Simulation summary

ZnMoN2 (R3m) / AFQMC on cohesion (with the RPA's size correction) / cohesive energy by AFQMC 4.85 eV per atom / share of the cohesive energy that comes from correlation 76 %
NbCuSiSb (#3) / r²SCAN+rVV10 / net moment 0.00 μB/atom
Ga2O2(SeO3) (#2) / r²SCAN+rVV10 / density 5.18 g/cm³ / energy above competing phases 11 meV/atom / cohesive energy 4.50 eV/atom
Sc2HfSi (#86) / r²SCAN / volume 20.8 Å³/atom
HgReCl6 (#146) / HSE / calculated least direct gap 2.53 eV
Pb3TiO4 (#6) / r²SCAN+U+rVV10 / density 8.78 g/cm³ / energy above competing phases 56 meV/atom / states at Fermi level 0.08 per eV per atom
Ge2N (I-4) / r²SCAN / volume 16.8 Å³/atom
antiperovskite Ni3InN, double counting: fixed, bands: r2scan, kelvin: 600 / r²SCAN+DMFT at 600 K with a fixed double counting, paramagnetic / paramagnet's gap by DMFT 0.0 eV / mass enhancement by DMFT 1.30 / electronic heat capacity coefficient γ by DMFT, per formula unit 3.6 mJ/(mol K²) / paramagnet's largest lasting local moment along one axis by DMFT 0.03 μB / largest instantaneous local moment along one axis by DMFT 1.01 μB
As2TeSeS (#9) / optB86b-vdW / volume 28.8 Å³/atom
FeO(OH) (R3m) / r²SCAN+U+rVV10 / largest atomic moment 3.97 μB / magnetisation 0.00 T / lead of parallel spins over the best other order -37 meV per magnetic atom; vs experimental value: FeO(OH) (α (goethite), Pnma): ordered moment 4 μB (for Fe); FeO(OH) (goethite, Pnma): saturation magnetisation 0.0025 T (weak parasitic ferromagnetism, approximate)
La3Nb2Ge2 (#63) / r²SCAN / density 6.69 g/cm³ / energy above competing phases 136 meV/atom / cohesive energy 5.15 eV/atom / states at Fermi level 0.75 per eV per atom
V2Cr3Si (#164) / r²SCAN / largest atomic moment 2.33 μB / magnetisation 0.00 T / size of the spin polarisation at Fermi level 0.00 %